First-principles data

| compound | space group | method | remark | mixing energy relative to Ga$_{6}$P$_{5}$Sb and Ga$_{6}$As$_{5}$Sb in the Cm structure [meV per atom] |
|---|---|---|---|---|
| Ga$_{6}$As$_{4}$PSb | P1 | PBE0 | doubtful: it includes the strain energy of another functional's geometry | 7.820 |